Na2HgCl4 (space group No. 65) was studied in DFT-r2SCAN, where its low-frequency dielectric constant equals 6.

Mg2GaSbN4 (space group Pmn21) was studied in DFT-r2SCAN, where its low-frequency dielectric constant equals 9.

HgZn3S4 (space group P-43m) was studied in DFT-r2SCAN, where its low-frequency dielectric constant equals 11.

Within BLYP, SrCu2Te2 (space group No. 139) (remark: doubtful) is found to have a low-frequency dielectric constant of 41.

HgGaAlTeSe3 (space group No. 1) was studied in DFT-r2SCAN, where its low-frequency dielectric constant equals 12.

La2LuAlO6 (space group R-3) was studied in DFT-PBEsol, where its low-frequency dielectric constant equals 34.

RbNa2TaSe4 (space group I-42m) was studied in r²SCAN+D3(BJ)-ATM, where its low-frequency dielectric constant equals 8.

Within DFT-r2SCAN, AgGaGeSe4 (space group No. 82) (at the lattice parameters of AgGaSiSe4) is found to have a low-frequency dielectric constant of 10.

Within DFT-PBEsol, Al2SSe2 (space group No. 9) (-2% (010) biaxial strain) is found to have a low-frequency dielectric constant of 10.

Within DFT-PBEsol, Ba4CaSe5 (space group No. 166) ([0001], [1-100] shear strain component = +1.12%) is found to have a low-frequency dielectric constant of 14.

Within DFT-r2SCAN, K4H2ClBr (space group P2/m) (at 2 GPa) is found to have a low-frequency dielectric constant of 5.

LiHfNO (space group No. 187) was studied in DFT-PBEsol, where its low-frequency dielectric constant equals 17.

Within r²SCAN+D4, GaAsS4 (space group I-4) is found to have a low-frequency dielectric constant of 8.

Within DFT-r2SCAN, Bi2SiO5 (space group No. 36) ([001], [010] shear strain component = +3.6%) is found to have a low-frequency dielectric constant of 32. Experiment gives unstrained Bi2SiO5 (orthorhombic, Cmc21) a static permittivity of 30.

GaVO4 (space group No. 227) was studied in DFT-r2SCAN, where its low-frequency dielectric constant equals 11.

RbK2ScCl6 (space group No. 148) (+0.5% uniaxial deformation along [11-20]) was studied in r²SCAN+D3(BJ), where its low-frequency dielectric constant equals 6.

NaCaIrH6 (space group No. 216) was studied in N12, where its low-frequency dielectric constant equals 9.

Ti2Ge5C7 (space group No. 160) was studied in DFT-PBEsol, where its low-frequency dielectric constant equals 16.

Be2Zn3SSe4 (space group R3m) (at 6 GPa) was studied in DFT-r2SCAN, where its low-frequency dielectric constant equals 8.

Zn4O3S (space group No. 121) (P = 12 GPa) was studied in DFT-r2SCAN, where its low-frequency dielectric constant equals 9.

Within DFT-r2SCAN, Mg2Cd3S5 (space group No. 160) is found to have a low-frequency dielectric constant of 8.

Within DFT-PBEsol, Y2OH4 (space group No. 166) (remark: doubtful) is found to have a low-frequency dielectric constant of 20.

Li4IClBr2 (space group No. 82) was studied in DFT-PBEsol, where its low-frequency dielectric constant equals 5.

Within DFT-r2SCAN, KLa2TaS4O2 (space group No. 2) is found to have a low-frequency dielectric constant of 27.

Li2SnF6 (space group No. 162) (at the lattice parameters of Li2PbF6) was studied in DFT-r2SCAN, where its low-frequency dielectric constant equals 7.

Mg2HfO4 (space group No. 12) (-0.75% (100) biaxial strain) was studied in DFT-r2SCAN, where its low-frequency dielectric constant equals 13.

Within DFT-r2SCAN, K2MgZnSTe2 (space group No. 8) is found to have a low-frequency dielectric constant of 9.

Within DFT-r2SCAN, monoclinic Bi2O3 (P = 10 GPa) is found to have a low-frequency dielectric constant of 31. Measurements on Bi2O3 (P21/c) at ambient pressure find a static permittivity of 18.2 (298 K, at 2 MHz).

Rb2ZrCl4Br2 (space group No. 87) was studied in DFT-PBEsol, where its low-frequency dielectric constant equals 7.

LiLuC2O6 (space group No. 148) (uniaxial strain ∥ [0001]: +2.4%, transverse dimensions constant) was studied in DFT-r2SCAN, where its low-frequency dielectric constant equals 11.

Within DFT-PBEsol, BaCa3Se4 (space group No. 123) is found to have a low-frequency dielectric constant of 16.

TeO3 (space group R-3c) (+1% uniaxial strain along [0001]) was studied in DFT-PBEsol, where its low-frequency dielectric constant equals 15.